DFT results

interstitial O in amorphous In-Ga-Zn oxide (In:Ga:Zn = 1:4:1), at a site where it rests at charge 0 as a peroxide ion, with O bonded to Ga at 1.89 Å, In at 2.11 Å, and O bonded to Ga at 1.94 Å, Zn at 2.10 Å, Fermi level at the conduction band minimum, against ½O2 | r²SCAN (remark: a learned potential made the glass; not checked against measurements, and a related check on crystals missed; a single hole may be bound too weakly; one site in one model) | formation energy in charge state -1: -0.26 eV
bare Si(100) in the p(2×2) buckled-dimer reconstruction, surface Si atom (bonded to 3 Si, and to Ti of the adsorbate; 0.1 Å below the adsorbate-free surface's top heavy atom; one of 2 alike) beside intact adsorbed Ti(NMe2)4, coverage 0.85 per nm² | r2SCAN on r2SCAN+rVV10 geometries (remark: partly dissociated, with a bond stretched by over 18%) | ground-state QTAIM charge of Si: -0.04 e | Bader charge on Si in the core-hole state, including the charge of the hole: -1.30 e
gaseous IrMe2, name: dimethyliridium | ωB97M-V//ωB97X-D3(BJ) | E(cation//cation) − E(cation//neutral): -0.09 eV
gaseous SiH2(NCO), name: dihydrido(isocyanato)silicon | r2SCAN-D4//ωB97X-D3(BJ) (remark: not checked against measurements) | VIE: 8.66 eV | adiabatic ionization energy: 7.74 eV | vertical electron affinity (VEA): 1.09 eV | EA_ad: 1.70 eV | anion vertical detachment energy: 2.32 eV
reduced-density amorphous InGaZnO4 (ρ = 4.75 g cm⁻³), Ga atom (neighbours O at 1.83, 1.85 and 1.86 Å; H at 1.69 Å; nearest metal In at 2.97 Å; 1.69 Å from the defect) at an O vacancy holding two H (charge +2; as one H on metal and a hydroxyl; the missing O was bonded to 2 In, 1 Ga and 1 Zn; nearest metals Ga at 1.9 Å, In at 2.2 Å, In at 2.6 Å, Zn at 2.6 Å and Zn at 3.5 Å) | HSE06 on r2SCAN geometries (remark: such values missed their lab check; a learned potential made the glass) | ⁷¹Ga quadrupole coupling C_Q (eQV_zz/h): 16.4 MHz | asymmetry parameter η of the electric field gradient tensor: 0.20
gas-phase reaction [GeF2]2 → 2 GeF2 | CCSD(T)//PBE0-D3(BJ) (remark: not checked against measurements) | Δ_dissH(298 K): 86.9 kJ/mol
gas-phase reaction Ba(MeCp)2 → Ba(MeCp) + MeCp | a collision-limit estimate on CCSD(T)//PBE0-D3(BJ) (remark: not checked against measurements) | log₁₀ of the upper-bound high-pressure-limit rate coefficient in s⁻¹ at 200 °C: -19.8 | log₁₀ of the upper-bound high-pressure-limit rate coefficient in s⁻¹ at 300 °C: -12.9 | log₁₀ of the upper-bound high-pressure-limit rate coefficient in s⁻¹ at 400 °C: -8.0
adsorbate-free Ir(111), surface Ir atom (bonded to 9 Ir, and to C of the adsorbate; 0.1 Å above the adsorbate-free surface's top heavy atom) beside intact adsorbed CF3, coverage 0.98 per nm² | RPBE ΔSCF on r2SCAN+rVV10 geometries (remark: its lab check passed, but had no case like this) | binding energy of the Ir 4f7/2 photoemission line (zero at the Fermi level, calibrated using one measured line): 60.57 eV | Ir 4f7/2 binding energy shift relative to the substrate peak: -0.23 eV
gaseous MoMe6, name: hexamethylmolybdenum | binary-encounter-Bethe (BEB) theory on Hartree-Fock orbitals with an ωB97M-V threshold (remark: not checked against measurements; Hartree-Fock's electronic state may differ from DFT's) | total electron-impact ionization cross section at 10 eV: 0.224 Å² | total electron-impact ionization cross section at 12 eV: 0.949 Å² | total electron-impact ionization cross section at 15 eV: 3.08 Å² | total electron-impact ionization cross section at 20 eV: 8.62 Å² | total electron-impact ionization cross section at 30 eV: 16.2 Å² | total electron-impact ionization cross section at 50 eV: 22.3 Å²
gas-phase reaction Mo(NtBu)2H2 → Mo(NtBu)2H + H | r2SCAN-D4//PBE0-D3(BJ) (remark: not checked against measurements) | bond dissociation enthalpy (BDE) at 298 K: 300.0 kJ/mol
oxygen incorporated at one Al lattice site 2.9 Å beneath the NiAl(100) surface (Al-terminated), O relaxes off the site | rev-vdW-DF2 (remark: this method missed its lab check on pure metals; the clean slab may be magnetic; run without spin, though it may be magnetic; metastable, as a structure with a displaced host atom lies lower) | O_Al defect formation energy with chemical potentials from gas-phase H2O minus H2 for O and the elemental solid for Al: 2.14 eV
W2N (space group I41/amd), randomly placed N vacancies, 3.1 per 100 lattice sites, or 9% of the N sites | GGA-PBEsol | Fermi-level DOS per atom: 0.51 states/(eV atom)